Calculated properties

Task: estimate the DFT-r2SCAN result for a Ga atom (bonded to 4 O; 3.56 Å from the defect) at an O vacancy with one H 2.2 Å away (charge -1; as H on metal; the missing O was bonded to 2 Ga and 1 Zn; the metals nearest to the vacant site are Ga at 1.6 Å, Ga at 1.7 Å, Zn at 2.4 Å, Ga at 3.0 Å and Ga at 3.1 Å) in non-crystalline Ga-Zn oxide of metal composition Ga:Zn = 5:1 (remark: such values missed their lab check; a learned potential made the glass; metals trap two of the electrons).
Answer: C_Q(⁷¹Ga) -12.2 MHz and asymmetry parameter of the nuclear quadrupole interaction 0.84

Task: estimate the DFT-r2SCAN result for a Ga atom (bonded to 4 O; 2.55 Å from the defect) at interstitial H (charge -1; as H on metal; nearest metals Ga at 1.6 Å, Ga at 2.5 Å, Ga at 2.9 Å, Ga at 3.0 Å and Ga at 3.2 Å) in non-crystalline Ga-Zn oxide of metal composition Ga:Zn = 2:1 (remark: such values missed their lab check; a learned potential made the glass; usually not the lowest form at this charge).
Answer: C_Q(⁷¹Ga) -17.6 MHz and asymmetry parameter of the nuclear quadrupole interaction 0.71

Q: What does DFT-r2SCAN give for a Ga atom (bonded to 4 O; 2.92 Å from the defect) at an O vacancy holding one H (charge -1; as H on metal; the missing O was bonded to 1 Ga and 2 Zn; nearest metals Ga at 1.8 Å, Zn at 1.9 Å, Zn at 2.5 Å, Ga at 2.9 Å and Zn at 3.4 Å) in a-In–Ga–Zn–O with cation ratio In:Ga:Zn = 1:3:6 (remark: such values missed their lab check; a learned potential made the glass; it may ionize in a larger cell; metals trap two of the electrons, and in HSE06 such forms are almost never as stable as charge +1)?
A: The C_Q(⁷¹Ga) is 10.5 MHz and the asymmetry parameter of the nuclear quadrupole interaction is 0.54.

Task: estimate the HSE06 on r2SCAN geometries result for a Ga atom (neighbours O at 1.83, 1.83 and 1.84 Å; H at 1.57 Å; nearest metal In at 3.21 Å; 1.58 Å from the defect) at interstitial H (charge -1; as H on metal; nearest metals Ga at 1.6 Å, In at 2.1 Å, In at 2.6 Å, In at 3.2 Å and In at 3.5 Å) in amorphous In-Ga oxide (In:Ga = 2:1) (remark: such values missed their lab check; a learned potential made the glass; usually not the lowest form at this charge).
Answer: C_Q(⁷¹Ga) 10.2 MHz and asymmetry parameter of the nuclear quadrupole interaction 0.38

Q: What does r2SCAN with semicore states give for a Ga atom (bonded to 6 O at 1.84 to 2.12 Å) in a-In–Ga–Zn–O with cation ratio In:Ga:Zn = 1:4:1 (melt-quench model no. 8, without defects) (remark: such values missed their lab check; a learned potential made the glass)?
A: The C_Q(⁷¹Ga) is -27.9 MHz.

Task: estimate the LAK on r2SCAN geometries result for a Ga atom (bonded to 4 O; to 5 O without the defect; 2.51 Å from the defect) at an O vacancy (charge +2; the missing O was bonded to 2 Ga and 2 Zn; nearest metals Zn at 2.1 Å, Ga at 2.5 Å, Ga at 2.6 Å, Ga at 2.6 Å and Zn at 2.7 Å) in non-crystalline Ga-Zn oxide of metal composition Ga:Zn = 1:2 (remark: such values missed their lab check; a learned potential made the glass).
Answer: C_Q(⁷¹Ga) -13.4 MHz

Q: What does HSE06 on r2SCAN geometries give for a Ga atom (with a share of the trapped electrons; neighbours O at 1.93, 1.98, 2.03 and 2.31 Å; nearest metal In at 2.86 Å; 1.43 Å from the defect) at an O vacancy (charge 0; the missing O was bonded to 1 In and 2 Ga; nearest metals Ga at 1.4 Å, In at 1.7 Å, Ga at 2.6 Å, Ga at 3.5 Å and Ga at 3.5 Å) in non-crystalline In-Ga oxide of metal composition In:Ga = 1:5 (remark: such values missed their lab check; a learned potential made the glass; includes a lasting rearrangement of the glass)?
A: The C_Q(⁷¹Ga) is -24.4 MHz and the asymmetry parameter of the nuclear quadrupole interaction is 0.47.

Q: What does DFT-r2SCAN give for a Ga atom (neighbours O at 1.84, 1.84 and 1.86 Å; H at 1.58 Å; nearest metal Zn at 2.84 Å; 1.58 Å from the defect) at an O vacancy holding two H (charge 0; as two H on metals; the missing O was bonded to 1 Ga and 3 Zn; nearest metals Zn at 1.6 Å, Ga at 2.0 Å, Zn at 2.2 Å, Zn at 2.3 Å and Ga at 3.3 Å) in non-crystalline Ga-Zn oxide of metal composition Ga:Zn = 1:5 (remark: such values missed their lab check; a learned potential made the glass)?
A: The C_Q(⁷¹Ga) is -17.1 MHz and the asymmetry parameter of the nuclear quadrupole interaction is 0.66.

Q: What does LAK on r2SCAN geometries give for a Ga atom (bonded to 5 O; 3.34 Å from the defect) at an O vacancy holding one H (charge -1; as H on metal; the missing O was bonded to 1 In and 3 Ga; nearest metals Ga at 1.7 Å, Ga at 1.9 Å, Ga at 2.2 Å, In at 2.5 Å and Ga at 3.4 Å) in non-crystalline In-Ga oxide of metal composition In:Ga = 1:2 (remark: such values missed their lab check; a learned potential made the glass; it may ionize in a larger cell; metals trap two of the electrons, and in HSE06 such forms are almost never as stable as charge +1)?
A: The C_Q(⁷¹Ga) is 14.6 MHz.

Q: What does HSE06 on r2SCAN geometries give for a Ga atom (bonded to 4 O; 3.92 Å from the defect) at an O vacancy (charge 0; the missing O was bonded to 2 Ga and 1 Zn; nearest metals Ga at 1.4 Å, Zn at 1.8 Å, Ga at 2.0 Å, Zn at 3.1 Å and Zn at 3.2 Å) in non-crystalline Ga-Zn oxide of metal composition Ga:Zn = 1:1 (remark: such values missed their lab check; a learned potential made the glass)?
A: The C_Q(⁷¹Ga) is -13.9 MHz.

Task: estimate the LAK on r2SCAN geometries result for a Ga atom (bonded to 4 O at 1.82 to 1.84 Å) in non-crystalline In-Ga oxide of metal composition In:Ga = 1:1 (melt-quench model no. 6, without defects) (remark: such values missed their lab check; a learned potential made the glass).
Answer: C_Q(⁷¹Ga) 11.3 MHz

Q: What does LAK on r2SCAN geometries give for a Ga atom (bonded to 4 O; 3.47 Å from the defect) at an O vacancy (charge 0; the missing O was bonded to 3 In; nearest metals In at 1.8 Å, In at 2.0 Å, In at 2.5 Å, Zn at 3.4 Å and Ga at 3.5 Å) in a-In–Ga–Zn–O with cation ratio In:Ga:Zn = 2:3:1 (remark: such values missed their lab check; a learned potential made the glass; the sign means little, as η is near 1)?
A: The C_Q(⁷¹Ga) is -18.3 MHz.

Task: estimate the LAK on r2SCAN geometries result for a Ga atom (bonded to 4 O; 3.06 Å from the defect) at interstitial H (charge -1; as a hydroxyl; nearest metals Zn at 2.3 Å, Zn at 2.4 Å, Zn at 2.5 Å, Zn at 2.6 Å and In at 2.8 Å) in a-In–Ga–Zn–O with cation ratio In:Ga:Zn = 2:1:3 (remark: such values missed their lab check; a learned potential made the glass; metals trap two of the electrons, and in HSE06 such forms are almost never as stable as charge +1; includes a lasting rearrangement of the glass).
Answer: C_Q(⁷¹Ga) 13.7 MHz

Task: estimate the HSE06 on r2SCAN geometries result for a Ga atom (bonded to 5 O; 3.07 Å from the defect) at interstitial H (charge -1; as a hydroxyl; nearest metals Ga at 2.5 Å, Ga at 2.5 Å, Ga at 2.7 Å, Ga at 2.9 Å and Ga at 3.1 Å) in amorphous Ga₂O₃ (remark: such values missed their lab check; a learned potential made the glass; metals trap two of the electrons).
Answer: C_Q(⁷¹Ga) 25.5 MHz

Task: estimate the LAK on r2SCAN geometries result for a Ga atom (bonded to 5 O; to 4 O without the defect; 2.55 Å from the defect) at interstitial H (charge -1; as a hydroxyl; nearest metals Ga at 2.3 Å, Ga at 2.5 Å, Ga at 2.6 Å, Zn at 2.6 Å and In at 2.6 Å) in amorphous In-Ga-Zn oxide (In:Ga:Zn = 2:1:2) (remark: such values missed their lab check; a learned potential made the glass; metals trap two of the electrons, and in HSE06 such forms are almost never as stable as charge +1; includes a lasting rearrangement of the glass).
Answer: C_Q(⁷¹Ga) 18.8 MHz

Q: What does DFT-r2SCAN give for a Ga atom (bonded to 4 O; 3.97 Å from the defect) at an O vacancy holding one H (charge -1; as H on metal; the missing O was bonded to 1 Ga and 2 Zn; nearest metals Zn at 1.2 Å, Zn at 1.8 Å, Ga at 1.9 Å, Zn at 3.3 Å and Ga at 3.8 Å) in InGaZnO₄ (amorphous, low density, 5.53 g/cm³) (remark: such values missed their lab check; a learned potential made the glass; it may ionize in a larger cell; metals trap two of the electrons, and in HSE06 such forms are almost never as stable as charge +1)?
A: The C_Q(⁷¹Ga) is -16.2 MHz and the asymmetry parameter of the nuclear quadrupole interaction is 0.76.

Task: estimate the DFT-r2SCAN result for a Ga atom (bonded to 4 O; 2.52 Å from the defect) at interstitial H (charge -1; as a hydroxyl; nearest metals Zn at 2.5 Å, Ga at 2.5 Å, Ga at 2.6 Å, Zn at 2.9 Å and Ga at 3.1 Å) in a-In–Ga–Zn–O with cation ratio In:Ga:Zn = 1:2:1 (remark: such values missed their lab check; a learned potential made the glass; it may ionize in a larger cell; metals trap two of the electrons, and in HSE06 such forms are almost never as stable as charge +1; includes a lasting rearrangement of the glass).
Answer: C_Q(⁷¹Ga) 8.7 MHz and asymmetry parameter of the nuclear quadrupole interaction 0.47

Q: What does DFT-r2SCAN give for a Ga atom (bonded to 5 O; 3.86 Å from the defect) at interstitial H (charge -1; as a hydroxyl; nearest metals In at 2.6 Å, In at 2.6 Å, In at 2.7 Å, Ga at 3.1 Å and In at 3.1 Å) in amorphous In-Ga-Zn oxide (In:Ga:Zn = 4:1:1) (remark: such values missed their lab check; a learned potential made the glass; metals trap two of the electrons, and in HSE06 such forms are almost never as stable as charge +1; includes a lasting rearrangement of the glass)?
A: The C_Q(⁷¹Ga) is 16.7 MHz and the asymmetry parameter of the nuclear quadrupole interaction is 0.49.